Crystal, Space group, System, Theory, Remark, Result
α-Al2O3, -, "Pt atom occupying an Al lattice site, total magnetization (μB): 0 for q = +1, 1 for q = 0", HSE06 + one-dimensional multiphonon theory, "from an extrapolated curve; other routes probably dominate; such values missed their lab check badly, and real capture can be far faster", "direct nonradiative multiphonon electron capture cross section at T = 300 K, initial charge state +1 1.5e-19 cm²; direct nonradiative multiphonon electron capture cross section at T = 150 K, initial charge state +1 1.3e-19 cm²; direct nonradiative multiphonon electron capture cross section at T = 450 K, initial charge state +1 4.2e-19 cm²; Cn (300 K, direct multiphonon capture, defect charge q = +1 before capture) 2.9e-12 cm³/s; activation energy of the electron capture cross-section near 300 K, charge state +1 0.04 eV"
zinc-blende GaAs, -, "pair made of a C atom occupying an As lattice site and a missing As atom, total magnetization (μB): 0 for q = +2, 1 for q = +1", DD-r²SCAN + one-dimensional multiphonon theory with HSE06 coupling, "one charge is never the lowest (negative U); such values missed their lab check badly, and real capture can be far faster", "direct nonradiative multiphonon hole capture cross section at T = 300 K, initial charge state +1 2e-16 cm²"
B4 ZnO, -, "P atom occupying an O lattice site, total magnetization (μB): 1 for q = +6, 0 for q = +5", HSE06 + one-dimensional multiphonon theory, "it has rearranged away from the named sites; the same atoms are lower as another defect; an unsure charge correction; one vibration describes it poorly; from an extrapolated curve; other routes probably dominate; such values missed their lab check badly, and real capture can be far faster", "direct nonradiative multiphonon electron capture cross section at T = 300 K, initial charge state +6 3.4e-22 cm²; direct nonradiative multiphonon electron capture cross section at T = 150 K, initial charge state +6 5.4e-23 cm²; direct nonradiative multiphonon electron capture cross section at T = 450 K, initial charge state +6 3.1e-21 cm²; Cn (300 K, direct multiphonon capture, defect charge q = +6 before capture) 7.9e-15 cm³/s; activation energy of the electron capture cross-section near 300 K, charge state +6 0.11 eV"
cubic Y2O3, Ia-3, "Si on Y's site, on the Y site with 6 O neighbours at a mean 2.28 Å, net spin 0 μB at charge -1 and 1 μB at charge -2, in a metastable form at charge -2", DD-r²SCAN + one-dimensional multiphonon theory with HSE06 coupling, "it has rearranged away from the named sites; such values missed their lab check badly, and real capture can be far faster", "direct nonradiative multiphonon electron capture cross section at T = 300 K, initial charge state -1 3.4e-17 cm²"
wurtzite GaN, P63mc, "pair made of an As atom occupying a N lattice site and interstitial N, total magnetization (μB): 0 for q = +3, 1 for q = +2", HSE06 + one-dimensional multiphonon theory, "it has rearranged away from the named sites; one charge is never the lowest (negative U); one vibration describes it poorly; from an extrapolated curve; near or past the s-wave limit, so it only shows fast capture; such values missed their lab check badly, and real capture can be far faster", "direct nonradiative multiphonon electron capture cross section at T = 300 K, initial charge state +3 5.5e-13 cm²; direct nonradiative multiphonon electron capture cross section at T = 150 K, initial charge state +3 1.2e-12 cm²; direct nonradiative multiphonon electron capture cross section at T = 450 K, initial charge state +3 3.4e-13 cm²; Cn (300 K, direct multiphonon capture, defect charge q = +3 before capture) 1.4e-05 cm³/s; activation energy of the electron capture cross-section near 300 K, charge state +3 -0.03 eV"
alpha-quartz SiO2, -, "Tc atom occupying a Si lattice site, total magnetization (μB): 2 for q = +1, 1 for q = 0", r²SCAN + one-dimensional multiphonon theory with HSE06 coupling, "the spin is unsure; other routes probably dominate; such values missed their lab check badly, and real capture can be far faster", "direct nonradiative multiphonon hole capture cross section at T = 300 K, initial charge state 0 1.5e-21 cm²"
diamond cubic Si, Fd-3m, "pair made of an Au substitutional and a Bi substitutional, total magnetization (μB): 0 for q = 0, 1 for q = -1", HSE06 + one-dimensional multiphonon theory, "the spin is unsure; other routes probably dominate; such values missed their lab check badly, and real capture can be far faster", "direct nonradiative multiphonon electron capture cross section at T = 300 K, initial charge state 0 1.6e-18 cm²; direct nonradiative multiphonon electron capture cross section at T = 150 K, initial charge state 0 1.9e-20 cm²; direct nonradiative multiphonon electron capture cross section at T = 450 K, initial charge state 0 1.4e-17 cm²; Cn (300 K, direct multiphonon capture, defect charge q = 0 before capture) 3.3e-11 cm³/s; activation energy of the electron capture cross-section near 300 K, charge state 0 0.15 eV"
baddeleyite-type HfO2, -, "oxygen divacancy, O sites: CN = 4 to Hf, d_avg = 2.20 Å, and CN = 4 to Hf, d_avg = 2.20 Å, M = 0 μB (q = -2), 1 μB (q = -3)", HISS + one-dimensional multiphonon theory with HSE06 coupling, "the spin is unsure; a lower electronic state was found; such values missed their lab check badly, and real capture can be far faster", "direct nonradiative multiphonon electron capture cross section at T = 300 K, initial charge state -2 1.3e-18 cm²"